Simulation summary

## SnGe5 in P1, no. 1, Bi incorporated on the Sn sublattice (Bi_Sn) (site 2 of 2), 1 in 6
HSE06 results
substitution energy: 1.1 eV

## NbRh2Al3, slab model of the (110) surface, about 8 Å thick (on the ordered crystal's own axes), with Ag for the outermost Al
HSE06 results
density of states within about 0.2 eV of the Fermi level: 0.430 states/eV per atom

## LaAlS3 in R-3c, no. 167
r2SCAN results
hole mass (harmonic mean over directions): 0.494 m_e

## cubic Li2S, (110) facet, 12.0 Å film
WC results
ionization potential: 5.4 eV

## Ta4SbS7 in P-6m2, middle pair
HSE06+D3(BJ) results
remark: doubtful: it includes the strain energy of another functional's geometry
interaction energy of the pair (negative for attraction): -0.048 eV

## Mg3RhPt2In3 in P-62m, (10-10) surface, 6.7 Å film
HSE06 results
work function: 4.1 eV

## TlGaF6 in R-3, no. 148, neutral vacant Tl site (Va_Tl), 32-atom cell
TPSSh results
calculated widest gap near the Fermi level: 3.343 eV
calculated gap between filled and empty levels: 0.394 eV
net spin moment of the cell: 3 μB
largest spin moment on one atom: 0.381 μB

## Te2O3F2 in P-1, no. 2, two-dimensional crystal, 2 layers
rVV10 results
electron affinity: 4.3 eV

## HfZrBr4Cl2 in C2
LDA results
remark: doubtful: it includes the strain energy of another functional's geometry
formation energy: -1.9 eV per atom

## NbOBr3 in P-421m, no. 113, neutral vacant Br site (Va_Br) (1-fold site), 40-atom cell
TASK results
calculated widest gap near the Fermi level: 1.679 eV
calculated gap between filled and empty levels: 0.796 eV

## HfPt8 in I4/mmm, no. 139, (100) facet, 8.4 Å film
r2SCAN results
work function: 5.3 eV

## InGa2As2Sb in I-4m2, (100) surface, 10.5 Å film
LDA results
calculated band gap: 0.4 eV

## Ba2CuO3 in Immm
r2SCAN+SOC results
remark: doubtful: a missing or small moment may come from starting with too little spin, or none
density of states within about 0.4 eV of the Fermi level: 0.123 states/eV per atom

## Hf2ZrVN4 in R3m, no. 160, Ti incorporated on the Hf sublattice (Ti_Hf) (site 2 of 2), 1 in 8
r2SCAN results
remark: doubtful: it includes the strain energy of another functional's geometry
substitution energy: -0.3 eV

## Ti3NiGe2Si2 in Pm
optB88-vdW results
density of states within about 0.4 eV of the Fermi level: 0.614 states/eV per atom

## MgVI4 in R-3m, no. 166, Sc incorporated on the Mg sublattice (Sc_Mg), 1 in 4
r2SCAN+rVV10 results
substitution energy: 0.1 eV

## Ti2TaBi in P4/mmm, no. 123
HSE06 results
calculated band gap: 0.0 eV

## BaMgAuGa2 in Imm2, no. 44, (100) facet, 6.7 Å film
PBEsol results
surface energy: 0.9 J/m²

## Ag2GaS3 in Cc, (010) surface, 17.9 Å film
r2SCAN results
surface energy: 0.5 J/m²

## Y2Sc4Ge3O2 in I4/mmm, neutral Ge vacancy (8-fold site), 33-atom cell, from the pure elements
PBEsol results
formation energy: 3.7 eV

## Y4PdCu2Zn, slab model of the (11-20) surface, about 7 Å thick ({110} on the underlying cubic axes)
MS-PBEl results
work function: 3.2 eV

## Sc3S4 in P-1, no. 2, P incorporated on the S sublattice (P_S) (4-fold site), 1 in 16
r2SCAN results
lattice constant a: 3.691 Å
lattice constant b: 6.385 Å
lattice constant c: 6.429 Å
mean distance from the doped site to its 4 nearest neighbours: 2.537 Å
change in volume per atom: 0.778 %

## KHS in R3m, no. 160, (11-20) facet, 4.9 Å film
PBEsol results
calculated smallest direct gap: 3.257 eV

## O3-type NaTiS2, neutral H in an interstitial position (H_i), 28-atom cell
PBEsol+DMFT results
largest lasting moment of a d shell in the paramagnet: 0.399 μB
largest instantaneous moment of a d shell: 1.537 μB

## HfZrNb2Si2 in I4mm, no. 107, (100) facet, 3.8 Å film
r2SCAN+SOC results
density of states within about 0.2 eV of the Fermi level: 1.296 states/eV per atom

## Cu2HgGeSTe3 in Cm, no. 8, (010) facet, 4.2 Å film
SCAN+rVV10 results
calculated smallest direct gap: 1.213 eV

## tetragonal SrCuO2, Si incorporated on the Cu sublattice (Si_Cu), 1 in 8
PBEsol results
substitution energy: -5.0 eV

## SrIrZnO5 in C2/c, neutral Zn vacancy, 32-atom cell
HSE06 results
density of states within about 0.4 eV of the Fermi level: 0.110 states/eV per atom
spin polarisation near the Fermi level: 98.90 %
net spin moment of the cell: 10 μB
largest spin moment on one atom: 1.021 μB

## half-Heusler HfRhAs in F-43m, no. 216, (110) facet, 8.5 Å film
GAM results
surface energy: 1.4 J/m²

## Ru2Co5 in R-3m, no. 166, (10-11) facet, 11.0 Å film
r2SCAN results
work function: 4.6 eV

## Mg4La2IrRh in Amm2, no. 38, (010) facet, 6.2 Å film
r2SCAN results
calculated band gap: 0.0 eV

## NaAlP2Se6, As substituting for P in a sheet, 25% As
HISS results
ionization potential: 7.1 eV